Simulation summary

formula & case & functional & remark & result \\
\hline
Zn(Me-amd)(C2H5) adsorbed on Ir(111) & Me-amd: N,N'-dimethylacetamidinate & optB88-vdW//rev-vdW-DF2 & the same calculation in rev-vdW-DF2 missed its lab check & Ead (negative = bound) -3.03 eV; E_form using solid Zn and CH4, NH3 and H2 gases as references 3.50 eV \\
tBuOH adsorbed on bare α-Al2O3(0001) & coverage 0.73 per nm², intact & RPBE-D3//r²SCAN+rVV10 & - & energy of adsorption, negative when adsorption is favorable -1.65 eV \\
MoO2Cl2 adsorbed on hydroxylated wurtzite ZnO(0001) with 5.6 bridging OH per nm² & non-dissociative adsorption, θ = 0.92 nm⁻² & RPBE-D3//r²SCAN+rVV10 & not checked against measurements; partly dissociated, with a bond stretched by over 18%; the slab has an unscreened polarization field; a bond of the surface opens & energy of adsorption, negative when adsorption is favorable -3.52 eV \\
SiH2(NHtBu)2 adsorbed on α-cristobalite SiO2(101) with 4.9 single silanols per nm² & non-dissociative adsorption, θ = 0.61 nm⁻² & rev-vdW-DF2//r²SCAN+rVV10 & the same calculation in r2SCAN+rVV10 missed its lab check & energy of adsorption, negative when adsorption is favorable -1.06 eV \\
MoO2F2 adsorbed on Mo(321) & - & r²SCAN+rVV10//rev-vdW-DF2 & the same calculation in rev-vdW-DF2 missed its lab check; some starts fell apart, so it may be short-lived & Ead (negative = bound) -5.87 eV; E_form using solid Mo and HF, H2O and H2 gases as references -6.10 eV \\
adsorbed SiBr3CH3 on Si-terminated C54-TiSi2(111) & - & rev-vdW-DF2 & this method missed its lab check & Ead (negative = bound) -0.47 eV; formation energy referenced to gas-phase CH4, SiH4, HBr and H2 -2.72 eV \\
Co(Me-amd)2 adsorbed on Si-terminated CoSi2(111) & Me-amd: N,N'-dimethylacetamidinate & optB88-vdW//rev-vdW-DF2 & the same calculation in rev-vdW-DF2 missed its lab check & Ead (negative = bound) -4.09 eV; E_form using solid Co and CH4, NH3 and H2 gases as references 6.28 eV \\
SiMe3Cl adsorbed on Ru(0001), with a full layer of H in fcc hollows & coverage 0.99 per nm², intact & rev-vdW-DF2 & not checked against measurements & energy of adsorption, negative when adsorption is favorable -0.37 eV \\
Co(EtCp)2 adsorbed on Al/Co-terminated CoAl(110) & - & r²SCAN+rVV10//rev-vdW-DF2 & the same calculation in rev-vdW-DF2 missed its lab check; the slab's lower magnetic state isn't used & Ead (negative = bound) -1.80 eV; formation energy referenced to solid Co and gas-phase CH4 and H2 14.50 eV \\
Cl2 adsorbed on Si(100)-(2×1), with one Cl on each dimer atom & coverage 0.85 per nm², intact & ωB97M-V//r²SCAN+rVV10 & not checked against measurements; at best metastable, as a reacted form is lower in r2SCAN+rVV10 & energy of adsorption, negative when adsorption is favorable -0.19 eV \\
hexafluoroacetylacetone (enol) adsorbed on bare monoclinic WO3(001) & non-dissociative adsorption, θ = 0.92 nm⁻² & r²SCAN+rVV10 & not checked against measurements & energy of adsorption, negative when adsorption is favorable -1.06 eV \\
iPrOH adsorbed on fluorinated rutile TiO2(110), with 5.2 terminal F and 5.2 bridging F per nm² & non-dissociative adsorption, θ = 0.87 nm⁻² & RPBE-D3//r²SCAN+rVV10 & not checked against measurements; depends on the slab's thickness; the surface is metastable, as it has a lower form & energy of adsorption, negative when adsorption is favorable -0.40 eV \\
ZrCl4 adsorbed on aminated monoclinic HfO2(001), with 3.8 bridging NH2 and 3.8 bridging OH per nm² & coverage 0.95 per nm², intact & rev-vdW-DF2//r²SCAN+rVV10 & not checked against measurements; the surface is metastable, as it has a lower form & energy of adsorption, negative when adsorption is favorable -1.95 eV \\
TiCl4 adsorbed on AlN(10-10), with one OH on each top Al and one H on each top N & coverage 1.08 per nm², intact & r²SCAN+rVV10 & not checked against measurements; the surface is metastable, as it has a lower form & energy of adsorption, negative when adsorption is favorable -1.71 eV \\
atomic O adsorbed on bare bixbyite In2O3(111) & adsorbate loading of 0.56 per nm² & rev-vdW-DF2//r²SCAN+rVV10 & not checked against measurements; a bond of the surface opens & energy of adsorption, negative when adsorption is favorable -2.46 eV; adsorption energy with respect to 1/2 O2(g) 0.62 eV \\
CO adsorbed on O-precovered Rh(111) with 7.9 O atoms per nm² & periodic surface cell of 1.01 square nanometres & optB88-vdW//rev-vdW-DF2 & the same calculation in rev-vdW-DF2 missed its lab check on clean surfaces; the layer rearranges into a higher form than its reference, and a lower one may exist; the search may have missed a lower arrangement of the layer & Ead (negative = bound) -1.34 eV; ΔE_ads relative to the clean surface (positive = weaker adsorption) 0.66 eV \\